According to PBEsol ΔSCF on r2SCAN+rVV10 geometries, a C atom (in a molecule with no bond to the surface; bonded to 3 H and C; 3.2 Å above the adsorbate-free surface's top heavy atom; one of 2 alike) of intact adsorbed GaEt3 on amorphous SiO2 surface with OH at an areal density of 4.1 nm⁻² (θ = 0.69 nm⁻²) (remark: its lab check passed, but had no case like this; one small patch, and a learned potential made the glass; the surface is metastable, as it has a lower form) has a core-level C 1s binding energy (from the vacuum level of the adsorbate-free surface, calibrated to one measured line) of 289.27 eV.